BiAlB2O6 (C2, no. 5)
functional: PBEsol
remark: doubtful: the cell and its end members may not have kept one structure
ΔH_mix relative to BiB3O6 (C2) and BiAl3O6 (C2): -26.31 meV per atom